Formula & Symmetry & Method & L* (CIELAB colour) & a* (CIELAB colour) & b* (CIELAB color) & C*ab \\
\hline
CuHf4Si3 & Pmm2 & r2SCAN & 75 & 1 & 3 & 3 \\
BiIn2 & Cmcm & r²SCAN+rVV10 & 90 & 0.00 & -3 & 3 \\
Au2Ge3La & I4/mmm & r2SCAN & 80 & -3 & -1 & 4 \\
AuGeHf4N2 & P-6m2 & r2SCAN & 78 & 5 & -2 & 5 \\
dhcp Pd & - & r2SCAN & 87 & 0.00 & 3 & 3 \\
La2Pd5 & Cccm & r2SCAN & 72 & 2 & -4 & 5 \\
RhAgZn2 & P4/mmm & r2SCAN & 75 & -1 & 0.00 & 1 \\
Ca3Ni2 & R-3 & r2SCAN & 78 & 1 & -2 & 2 \\
LaSbY & I4/mmm & r²SCAN+rVV10 & 72 & 3 & 6 & 6 \\
CoRhTi2 & P4/mmm & r2SCAN & 75 & 0.00 & -4 & 4 \\
CdNpO6Rb2 & Fm-3m & r2SCAN & 49 & 1 & -16 & 16 \\
AuIn2La5 & Pbam & r2SCAN & 81 & 0.00 & 5 & 5 \\
Bi2NY4 & I4/mmm & r²SCAN+rVV10 & 59 & 2 & -12 & 12 \\
ScPd5Zn4 & P4/mmm & r2SCAN & 78 & 4 & 8 & 9 \\
Al7Ca3Pd4 & C2/m & r2SCAN & 85 & -1 & 4 & 4 \\
ordered ZrCuGe0.5Si0.5As & P-4m2 & r2SCAN & 75 & -2 & 3 & 4 \\
AlCr2 & P-3m1 & r2SCAN & 78 & 1 & 1 & 1 \\
Al4AuLaSi2 & R-3m & r2SCAN & 76 & -2 & 2 & 3 \\
CoLa2MgTe & P4/mmm & r²SCAN+rVV10 & 66 & 3 & -7 & 8 \\
Ge3LaPd & I4mm & r2SCAN & 81 & 3 & 0.00 & 3 \\
NiPdZnZr & F-43m & r2SCAN & 73 & -7 & 1 & 7 \\
LaRh4Zn8 & I4/mmm & r2SCAN & 76 & 1 & 0.00 & 1 \\
Ba2CuGa3Sn4 & P-4m2 & r2SCAN & 81 & 1 & 0.00 & 1 \\
ErAl3 & Pm-3m & r2SCAN & 83 & -1 & -2 & 2 \\